Calculated properties

Q: What does r2SCAN give for an interstitial Y in porous organosilicate glass (SiCOH) (methyl:Si ratio 2:3) (charge state +2, ground-state site in each structural model, averaged over models) (remark: this method missed its lab check; the glass is a bond-switching model)?
A: The NN distance around Y is 2.27 Å.

Q: What does LAK with a full core hole on r2SCAN geometries give for an O atom (neighbours Zn at 1.96 Å (which has 4 O), Zn at 2.09 Å (4 O), In at 2.18 Å (5 O), In at 2.20 Å (5 O)) in amorphous In-Ga-Zn oxide (In:Ga:Zn = 2:1:2) (defect-free, quenched sample 5, 1 eV broadening, energy scale calibrated to ZnO's measured peak) (remark: not checked against measurements; a learned potential made the glass)?
A: The cross section at the 1st of 3 maxima in the O K-edge NEXAFS spectrum is 0.76 Mb, the O K-edge absorption cross section at the 2nd of 3 peaks is 0.82 Mb and the peak absorption cross section σ_peak at the oxygen K edge (3rd peak out of 3) is 0.79 Mb.

Q: What does r2SCAN+rVV10//rev-vdW-DF2 give for dissociation of adsorbed SiH₂I₂ into SiHI₂* and H* on Si-terminated TaSi₂(101̄2) bearing 7.9 CH₃O per nm² (1.53 nm² surface supercell) (remark: not checked against measurements; the surface itself rearranges; the layer rearranges into a lower form than its reference; an adsorbed state may be short-lived; it may split as it lands; the layer has a lower arrangement that the search missed; the search may have missed a lower arrangement of the layer; may include a further rebuilding of the surface)?
A: The energy of reaction with all species adsorbed separately is -0.23 eV.

Task: estimate the ωB97X-D3(BJ) result for the transition state for the gas-phase ligand-exchange reaction SiBr(CH₃)₃ + Al(CH₃)₃ → Si(CH₃)₄ + Al(CH₃)₂Br (reaction path with 2S+1 = 1).
Answer: imaginary frequency ν‡ (absolute value) 240 1/cm and Hirshfeld fragment charge (first reactant) 0.13 e

Task: estimate the r2SCAN result for near-interface oxygen vacancy in a-HfO₂/a-Al₂O₃ (5.5 angstroms inside the HfO₂ (amorphous) from interface 1) (remark: one site in one model; shallow levels aren't counted; a lower structure may be missing).
Answer: stable defect charge at EF − EV = 0, with EV that of a-HfO₂ 2 e and equilibrium defect charge in the n-type limit, EF = EC of amorphous HfO₂ 0.00 e

Task: estimate the r2SCAN+rVV10 result for the band of the Si-O stretch of OH bonded to Si (the lower in wavenumber of 2 such; 2 modes per cell) at the reacting site after the step O-H* + Mo(NMe2)4 → O-Mo(NMe2)3* + HNMe2 on hydroxylated α-cristobalite SiO₂(101) (single silanols, 4.9 OH/nm²) (1.6 nm² supercell) (remark: the product may have lower forms).
Answer: average bond length for the stretching mode 1.630 Å, interatomic force constant along the bond axis, from the Cartesian Hessian 25.9 eV/Å² and weight of the assigned motion in the band 74 %

Q: What does DD-RSH-CAM give for an interstitial oxygen atom (Oᵢ) in alpha-dibismuth triselenide (remark: a lower state may be missing; spin-orbit coupling matters here, and is left out; a charge may not be stable; this method missed its lab check)?
A: The (0/2-) level relative to the valence band maximum is 0.47 eV and the (0/2-) level's depth below the conduction band minimum is 0.28 eV.

Task: estimate the HSE06 on r2SCAN geometries result for an In atom (bonded to 6 O; 3.40 Å from the defect) at an O vacancy holding one H (charge -1; as H on metal; the missing O was bonded to 2 In and 1 Ga; nearest metals In at 1.9 Å, In at 2.0 Å, Ga at 2.8 Å, In at 3.4 Å and In at 3.4 Å) in amorphous oxide of In and Ga in the atomic ratio 2:1 (remark: such values missed their lab check, which had only other elements; a learned potential made the glass; it may ionize in a larger cell; metals trap two of the electrons, and in HSE06 such forms are almost never as stable as charge +1; includes a lasting rearrangement of the glass; the sign means little, as η is near 1).
Answer: ¹¹⁵In NMR quadrupolar coupling parameter C_Q -317 MHz

Q: What does r2SCAN give for Na interstitial at the Lomer dislocation in cubic Si (elemental silicon) (Fd3̄m) (Burgers vector 1/2⟨110⟩, line along ⟨110⟩, glide plane (001), core structure: 5/7 ring, one defect per 15.4 Å of line) (remark: this method missed its lab check; the crystal between the cell's cores is strongly sheared)?
A: The dislocation binding energy for a Fermi level 0.21 eV above the valence band maximum, positive if attractive is 1.67 eV and the dislocation binding energy for a Fermi level 0.54 eV above the valence band maximum, positive if attractive is 1.67 eV.

Q: What does RPBE give for Si diffusion in bulk hcp Ru (remark: the same calculation in r2SCAN missed its lab check)?
A: The relative energy of substitutional Si, referenced to the most stable Si state there is 0.00 eV and the energy of the Si–vacancy complex on Ru sites above the most stable Si configuration there is 2.38 eV.

Task: estimate the r2SCAN result for Ga-vacancy defect near the interface of a pseudomorphically strained Al₀.₂₅Ga₀.₇₅N epilayer on GaN(0001) (4.2 Å from interface 1 toward the Al₀.₂₅Ga₀.₇₅N interior, Ga-face ((0001)) GaN abutting Al₀.₂₅Ga₀.₇₅N, 4 N neighbour shell) (remark: one site in one model; shallow levels aren't counted; the defect moves or rebonds away from this site).
Answer: stable charge state at the VBM of GaN 3 e and stable charge state at the CBM of GaN -3 e

Q: What does HSE06 on r2SCAN geometries give for a Zn atom (neighbours O at 1.99, 2.01 and 2.06 Å; H at 1.56 Å; nearest metal Zn at 2.88 Å; 1.56 Å from the defect) at interstitial H (charge -1; as H on metal; nearest metals Zn at 1.6 Å, Zn at 2.4 Å, Zn at 2.4 Å, Zn at 2.7 Å and Zn at 3.2 Å) in amorphous In-Zn oxide (In:Zn = 1:3) (remark: such values missed their lab check; a learned potential made the glass; usually not the lowest form at this charge; includes a lasting rearrangement of the glass)?
A: The C_Q (e²qQ/h) of ⁶⁷Zn is -27.8 MHz and the asymmetry ηQ of the quadrupole coupling tensor is 0.68.

Task: estimate the DD-PBE0 on HSE06 geometries result for a zirconium–calcium defect pair (Zr_Al–Ca_Al) in wurtzite aluminium nitride (charge -1, spin 1/2, about Cs symmetry, nucleus: Zr with 5 N at 2.07 to 2.73 Å, part of the defect and with the most spin).
Answer: N↑ − N↓ in the atom's Voronoi cell 0.535 electrons

Task: estimate the HSE06 result for W on Al's site in Al2SbAs (P-4m2) (an ordered alloy).
Answer: dNN(W–As) at q = +1 2.48 Å, off-center displacement of W (charge state +1) 0.11 Å, dNN(W–As) at q = 0 2.51 Å and off-center displacement of W (charge state 0) 0.25 Å

Q: What does r2SCAN give for cubic BAs (boron monoarsenide) (F4̄3m) (under equibiaxial tensile strain in the (100) plane, relaxed along the normal)?
A: The ΔV/V0 at 24% biaxial strain is 28.3 %, the ΔV/V0 at 26% biaxial strain is 28.3 % and the ΔV/V0 at 28% biaxial strain is 25.6 %.

Task: estimate the r2SCAN with half a core hole result for an O atom (neighbours Ga at 1.88 Å (which has 5 O), Ga at 1.89 Å (5 O), In at 2.21 Å (6 O)) in a-InGaZnO (In:Ga:Zn = 2:3:1) (undefected host, quenched structure no. 6, broadening width 1 eV, energies corrected to reproduce the experimental peak in ZnO) (remark: not checked against measurements; a learned potential made the glass).
Answer: cross section at the 1st of 3 maxima in the O K-edge NEXAFS spectrum 1.34 Mb, O K-edge absorption cross section at the 2nd of 3 peaks 0.79 Mb and peak absorption cross section σ_peak at the oxygen K edge (3rd peak out of 3) 0.81 Mb

Task: estimate the PBEsol on HSE06 geometries result for C on O's site next to La on Hf's site in HfZrO4 (Pc) (polar orthorhombic phase, Hf and Zr in alternate (001) planes, charge 0, spin 1/2, on the O site with 2 Hf and 2 Zr at a mean 2.19 Å, about C1 symmetry, nucleus: Zr with 7 O at 2.00 to 2.58 Å and 1 C at 2.15 Å, 2.15 Å from the atom with the most spin) (remark: this charge is never the stable one; the isotropic part lacks core polarization).
Answer: anisotropic component (A∥ − A_iso)/2 of the ⁹¹Zr hyperfine tensor -1.30 MHz

Task: estimate the HSE06 on r2SCAN geometries result for an In atom (bonded to 5 O; to 6 O without the defect; 2.51 Å from the defect) at an O vacancy (charge +2; the missing O was bonded to 4 In; nearest metals In at 2.2 Å, In at 2.5 Å, In at 2.5 Å, In at 2.6 Å and In at 3.1 Å) in a-InGaZnO (In:Ga:Zn = 4:1:1) (remark: such values missed their lab check, which had only other elements; a learned potential made the glass).
Answer: ¹¹⁵In NMR quadrupolar coupling parameter C_Q 206 MHz

Q: What does ωB97M-V/C-PCM//B3LYP-D4 give for aqueous-phase oxidation of the Si-Si bond of Si(OH)₃-Si(SiH₃)(GeH₃)₂ (SiGe cluster model) by PAA (stepwise oxidation mechanism, 3 additional explicit waters, etchant concentration 1 mol/L) (remark: this method missed its lab check; in ωB97M-V/SMD it lies below a neighboring minimum, so is no barrier from that side)?
A: The ΔG(separated reactants → TS2) at 25 °C (H transfer) is 57.4 kJ/mol.

Q: What does HSE06 give for a hydrogen–magnesium defect pair (Hᵢ–Mg_Si) in 4H-carborundum (lowest-energy structure taken separately for each charge) (remark: not checked against measurements)?
A: The formation enthalpy change ΔHf of the defect (q = -1, EF = E_VBM) at -1.5% hydrostatic volumetric strain is 218 meV, the formation enthalpy change ΔHf of the defect (q = -1, EF = E_VBM) at +1.5% hydrostatic volumetric strain is -220 meV, the strain-induced shift in formation energy under -2% in-plane biaxial strain on (001), q = -1, EF = E_VBM is 496 meV, the strain-induced shift in formation energy under +2% in-plane biaxial strain on (001), q = -1, EF = E_VBM is -675 meV, the strain-induced shift in formation energy for the lowest-energy defect orientation, uniaxial stress along [100], -1% strain, q = -1, EF = E_VBM is 40 meV and the strain-induced shift in formation energy for the lowest-energy defect orientation, uniaxial stress along [100], +1% strain, q = -1, EF = E_VBM is -163 meV.

Q: What does r2SCAN give for orthorhombic TiSi₂ (titanium disilicide) (Cmcm) (C49-type, a < c < b, tensile loading in the [100] direction, all other stress components zero)?
A: The [010] lateral strain at a longitudinal tensile strain of 1% is -0.2 %, the [010] lateral strain at a longitudinal tensile strain of 2.5% is -0.6 %, the [010] lateral strain at a longitudinal tensile strain of 5% is -1.0 %, the [010] lateral strain at a longitudinal tensile strain of 7.5% is -1.4 %, the [010] lateral strain at a longitudinal tensile strain of 10% is -2.0 % and the [010] lateral strain at a longitudinal tensile strain of 12.5% is -2.5 %.

Task: estimate the rev-vdW-DF2 on r2SCAN+rVV10 geometries result for the reaction Si-O + CH3OH → Si-OCH3 + H-O of one molecule with one Si-O bond in BPSG with an atomic ratio B:P:Si = 3:2:14 (modeled as Si₂₈B₆P₄O₇₅) (scissile bond 1.66 Å, one site picked for a low-lying TS, Si reaction center bound to 4 O, departing O bound to 1 P and 1 Si at 123° from the scissile bond) (remark: barely checked against measurements; the glass is a bond-switching model; other bonds change too; probably about 0.2 eV too low, to judge by coupled cluster on molecules; a higher saddle may lie on the way).
Answer: energy barrier relative to the most stable pre-reaction complex at the bond 0.60 eV

Task: estimate the harmonic transition-state theory on r2SCAN+rVV10//rev-vdW-DF2 result for the reaction AlCpI2* → AlI2* + (Cp)* on Al/Ir-terminated IrAl(110) (remark: the same calculation in rev-vdW-DF2 missed its lab check on barriers; an adsorbate's ring lies on the surface, and has nearly left its metal; further bonds break past the saddle).
Answer: lg(k_fwd/s⁻¹) at 200 °C 4.1, lg(k_fwd/s⁻¹) at 300 °C 5.7 and lg(k_fwd/s⁻¹) at 400 °C 6.9

Task: estimate the RPBE//r2SCAN+rVV10 result for the reaction Al(CH3COO)2* + F* → Al vacancy + AlF(CH3COO)2(g) at a top Al atom (originally bonded to 3 F and 3 O) on fluorine-passivated α-Al₂O₃(0001) with 10.2 fluorine atoms per nm² (reconstructed surface, 1.37 nm² cell) (remark: not checked against measurements; the surface has many rebuilt forms, and lower ones may exist).
Answer: energy required for desorption of the etch product 3.46 eV

Task: estimate the rev-vdW-DF2 result for the elementary step SiHI₃* → SiI₃* + H* on the Si-terminated ZrSi₂(021) surface, axes c < a < b (remark: this method missed its lab check; the path may rise further; only an estimate, as no saddle converged).
Answer: energy barrier for the surface reaction from the adsorbed initial state 0.13 eV and transition-state energy relative to the gas-phase reactant -0.69 eV

Task: estimate the ωB97M-V//ωB97X-D3(BJ) result for the gas-phase reaction MoOCl₃I + HI → MoOCl₂I₂ + HCl.
Answer: Eckart κ(T) for the highest transition state at T = 100 °C 1.1, Eckart κ(T) for the highest transition state at T = 200 °C 1.1, Eckart κ(T) for the highest transition state at T = 300 °C 1 and Eckart κ(T) for the highest transition state at T = 400 °C 1

Q: What does RPBE on rescaled rev-vdW-DF2 geometries give for Co/Si-terminated CoSi(100) with one Si atom 3.0 Å below the surface replaced by Ir (remark: the same calculation in rev-vdW-DF2 missed its lab check on pure metals; the clean slab may be magnetic)?
A: The energy to replace one silicon atom with iridium using the elemental solids as reservoirs is 2.32 eV.

Q: What does rev-vdW-DF2 give for TiBr4 adsorbed on Al-terminated γ-TiAl(110) precovered with 17.5 Al per nm² (1.37 nm² cell) (remark: this method missed its lab check on clean surfaces)?
A: The adsorption energy (negative values indicate binding) is -1.70 eV and the change in adsorption energy relative to the clean surface (positive = weaker binding) is 0.69 eV.

Task: estimate the HSE06 on r2SCAN geometries result for an O atom (bonded to 3 In and 1 Zn; 3.20 Å from the defect) at an O vacancy holding one H (charge +1; as H on metal; the missing O was bonded to 1 In, 1 Ga and 2 Zn; nearest metals In at 2.0 Å, Zn at 2.1 Å, Zn at 2.3 Å, Ga at 2.5 Å and In at 3.6 Å) in amorphous In-Ga-Zn oxide (In:Ga:Zn = 3:2:1) (remark: such values missed their lab check; a learned potential made the glass; includes a lasting rearrangement of the glass; the sign means little, as η is near 1).
Answer: ¹⁷O quadrupolar coupling constant C_Q 2.54 MHz

Task: estimate the CCSD(T)//ωB97X-D3(BJ) result for the gas-phase dissociative ionization e⁻ + Ge(OH)(OtBu) → Ge(OH)⁺ + OtBu + 2 e⁻ (remark: not checked against measurements).
Answer: thermodynamic threshold energy at 0 K 11.02 eV

Q: What does HSE06 + transition-state theory with r2SCAN prefactors give for H at an interstitial site in amorphous In-Zn oxide (In:Zn = 2:1 at. ratio) (S4 (168-atom structural model)) (remark: a learned potential made the glass; the activation energy is too high, to judge by measurements)?
A: The activation energy for defect diffusion (charge +1, 100–400 °C) is 1.13 eV and the Arrhenius pre-exponential of the diffusivity as log10(D0 in cm²/s), q = +1, T = 100–400 °C is -2.2.

Task: estimate the r2SCAN result for yttrium diffusion by exchange with a vacancy in trigonal Ni₂Al₃ (P3̄m1) (Ni sublattice, paired with V_Ni, rich limits at the elemental references or the onset of spontaneous vacancy formation, other compounds not considered) (remark: this method missed its lab check; diffusion in real samples may be far faster).
Answer: diffusion activation energy at the equilibrium vacancy concentration under Ni-rich conditions 3.72 eV and diffusion activation energy at the equilibrium vacancy concentration under Al-rich conditions 2.13 eV